Calculated properties

| crystal | case | theory | remark | result |
|---|---|---|---|---|
| amorphous Si₃N₄, surface groups: 4.3 NH₂/nm² + 4.3 NH/nm² | reaction N-H* + HfCl4 → N-HfCl3* + HCl at a full inhibitor layer of CF3COOH (bound by CF3COOH + NH2* → C2O2F3* + NH3; 3.4 per nm²), less one molecule per cell,, 1.16 nm² surface unit cell, gas-phase pressure of 10 Pa | transition-state theory on r²SCAN+rVV10 | not checked against measurements; its edge-sharing tetrahedra may be unusually reactive; one patch of a glass that a learned potential made; the slab has a lower form; with estimated vibrations | log10 of the net rate per site in s⁻¹, ignoring competing reactions (150 °C) 1.1; log10 of the net rate per site in s⁻¹, ignoring competing reactions (250 °C) 0.6; log10 of the net rate per site in s⁻¹, ignoring competing reactions (350 °C) 0.4 |
| dried amorphous SiO₂ with 1.4 × 10¹⁴ free OH/cm² and strained, exposed surface Si | reaction [C6H6N]* + Ru(tmm)(CO)3 → [C6H6N]Ru(tmm)(CO)2* + CO (Ru(tmm)(CO)3 = tricarbonyl(trimethylenemethane)ruthenium) at a full inhibitor layer of aniline (bound by aniline → C6H6N* + H*; 1.4 per nm²), less one molecule per cell,, 1.45 nm² surface unit cell, gas-phase pressure of 10 Pa | transition-state theory on r²SCAN+rVV10 | not checked against measurements; an unconfirmed saddle; one patch of a glass that a learned potential made; the separated products may be too high; the slab has a lower form; with estimated vibrations | log10 of the net rate per site in s⁻¹, ignoring competing reactions (150 °C) -18.5; log10 of the net rate per site in s⁻¹, ignoring competing reactions (250 °C) -15.2; log10 of the net rate per site in s⁻¹, ignoring competing reactions (350 °C) -12.9 |
| clean Ru(0001) | reaction Ru(EtCp)2 → C14H17Ru* + H* (by C-H scission; Ru(EtCp)2 = bis(ethylcyclopentadienyl)ruthenium) at a full inhibitor layer of butylamine (bound by BuNH2 → C4H10N* + ½ H2; 2.5 per nm²), less one molecule per cell,, 1.57 nm² surface unit cell, gas-phase pressure of 10 Pa | transition-state theory on rev-vdW-DF2//r²SCAN+rVV10 | not checked against measurements; a higher saddle may lie on the way; an unconfirmed saddle; the inhibitors move aside, over an unknown barrier; with estimated vibrations | log10 of the net rate per site in s⁻¹, ignoring competing reactions (150 °C) 4.2; log10 of the net rate per site in s⁻¹, ignoring competing reactions (250 °C) 4.1; log10 of the net rate per site in s⁻¹, ignoring competing reactions (350 °C) 4.1 |
| amorphous Al₂O₃ with 7.2×10¹⁴ OH/cm² | reaction BuNH2 → C4H10N* + H* (by N-H scission; BuNH2 = butylamine), 1.11 nm² surface unit cell, gas-phase pressure of 10 Pa | transition-state theory on rev-vdW-DF2//r²SCAN+rVV10 | this method missed its lab check on sticking probabilities; one patch of a glass that a learned potential made; the product can fall back, so it assumes a further step that takes 1 s; the slab has a lower form; with estimated vibrations | log10 of the net rate per site in s⁻¹, ignoring competing reactions (150 °C) -13.8; log10 of the net rate per site in s⁻¹, ignoring competing reactions (250 °C) -11.5; log10 of the net rate per site in s⁻¹, ignoring competing reactions (350 °C) -11.7; log10 of the net rate per site in s⁻¹, ignoring competing reactions (450 °C) -12.1 |
| clean W(110) | reaction MoO2(acac)2 → C10H13MoO6* + H* (by C-H scission; MoO2(acac)2 = bis(acetylacetonato)dioxomolybdenum) at a full inhibitor layer of aniline (bound by aniline → C6H6N* + ½ H2; 2.0 per nm²), 1.48 nm² surface unit cell, gas-phase pressure of 10 Pa | transition-state theory on r²SCAN+rVV10 | not checked against measurements; assumes that the H is carried off; with estimated vibrations | log10 of the net rate per site in s⁻¹, ignoring competing reactions (150 °C) -7.3; log10 of the net rate per site in s⁻¹, ignoring competing reactions (250 °C) -3.4; log10 of the net rate per site in s⁻¹, ignoring competing reactions (350 °C) -0.8 |
| amorphous HfO₂ with 6.7×10¹⁴ OH/cm² | reaction O-H* + Hf(NMe2)4 → O-Hf(NMe2)3* + HNMe2 (Hf(NMe2)4 = tetrakis(dimethylamido)hafnium) at a full inhibitor layer of chlorotrimethylsilane (bound by SiMe3Cl + H* → SiC3H9* + HCl; 2.5 per nm²), less one molecule per cell,, 1.19 nm² surface unit cell, gas-phase pressure of 10 Pa | transition-state theory on rev-vdW-DF2//r²SCAN+rVV10 | not checked against measurements; from a constrained structure, not a true saddle; one patch of a glass that a learned potential made; with estimated vibrations | log10 of the net rate per site in s⁻¹, ignoring competing reactions (150 °C) 1.0; log10 of the net rate per site in s⁻¹, ignoring competing reactions (250 °C) -0.2; log10 of the net rate per site in s⁻¹, ignoring competing reactions (350 °C) -1.0 |